* non-crystalline InGaZnO$_{4}$, O atom (bonded to 2 Ga and 1 Zn; 3.68 Å from the defect) at an O vacancy (charge +2; the missing O was bonded to 1 Ga and 2 Zn; nearest metals Zn at 1.9 Å, Ga at 2.1 Å, Zn at 2.6 Å, Zn at 2.8 Å and Zn at 3.3 Å): r2SCAN (remark: not checked against measurements; a learned potential made the glass; without the cell's charged background, about 0.2 eV higher per unit of positive charge; with the core hole its sign may differ) O 1s binding energy shift without final-state effects, relative to the O average in the defect-free film 0.11 eV, initial-state chemical shift of the O 1s XPS binding energy from the same atom's defect-free value 0.09 eV